{"formula": "neutral loss of S(O)H from rearranged gaseous HSO2⁺ yielding O⁺", "xc": "ωB97M-V//ωB97X-D3(BJ)", "remark": "not checked against measurements", "D(0 K) [eV]": 9.73}
{"formula": "loss of a neutral W atom from gaseous WF⁺ to give F⁺", "xc": "ωB97M-V//ωB97X-D3(BJ)", "remark": "not checked against measurements; includes a large, rough spin-orbit shift; a ground state's spin is unsure", "D(0 K) [eV]": 14.92}
{"formula": "gas-phase dissociation NbF5(NH3)⁺ (in loosely held pieces) → NbF4(NH3) + F⁺", "xc": "ωB97M-V//ωB97X-D3(BJ)", "remark": "not checked against measurements", "D(0 K) [eV]": 12.23}
{"formula": "gas-phase dissociation Ru(allyl)I(CO)2⁻ → Ru(allyl)(CO)2⁻ + I", "xc": "ωB97M-V//ωB97X-D3(BJ)", "remark": "not checked against measurements", "D(0 K) [eV]": 2.58}
{"formula": "gas-phase fragmentation of MoSCl2⁺ to S⁺ and neutral MoCl2", "xc": "ωB97M-V//ωB97X-D3(BJ)", "remark": "not checked against measurements", "D(0 K) [eV]": 5.97}
{"formula": "the gas-phase dissociation n-C3F7I⁺ → CF2ICF2⁺ + CF3", "case": "parent molecule: heptafluoro-1-iodopropane", "xc": "ωB97M-V//ωB97X-D3(BJ)", "remark": "not checked against measurements", "D(0 K) [eV]": 2.34}
{"formula": "gas-phase dissociation MoCpMe(CO)⁻ → MoMe(CO) + Cp⁻", "xc": "ωB97M-V//ωB97X-D3(BJ)", "remark": "not checked against measurements", "D(0 K) [eV]": 3.29}
{"formula": "gas-phase fragmentation of CHF2CF2CHF2⁺ to F⁺ and neutral CHF2CF2CHF", "case": "parent molecule: 1,1,2,2,3,3-hexafluoropropane", "xc": "ωB97M-V//ωB97X-D3(BJ)", "remark": "not checked against measurements", "D(0 K) [eV]": 11.00}
{"formula": "gas-phase fragmentation of CF3CH2OCF2CHF2⁺ to H⁺ and neutral CHF2CF2OCHCF3", "case": "parent molecule: 1,1,2,2-tetrafluoroethyl 2,2,2-trifluoroethyl ether", "xc": "ωB97M-V//ωB97X-D3(BJ)", "remark": "not checked against measurements", "D(0 K) [eV]": 6.62}
{"formula": "the gas-phase dissociation Htriaz⁺ (rearranged) → (CH3)2CHNNNH + iPr⁺", "case": "parent molecule: 1,3-diisopropyltriazene", "xc": "ωB97M-V//ωB97X-D3(BJ)", "remark": "not checked against measurements; the ion is at best metastable", "D(0 K) [eV]": 3.13}
{"formula": "reaction TaCl4(OSiH3)⁺(g) → TaCl4⁺(g) + SiH3O(g)", "xc": "ωB97M-V//ωB97X-D3(BJ)", "remark": "not checked against measurements", "D(0 K) [eV]": 2.03}
{"formula": "the gas-phase dissociation InCl3(NCMe)⁻ (in loosely held pieces) → InCl3⁻ + MeCN", "case": "NCMe: acetonitrile", "xc": "ωB97M-V//ωB97X-D3(BJ)", "remark": "not checked against measurements", "D(0 K) [eV]": 0.50}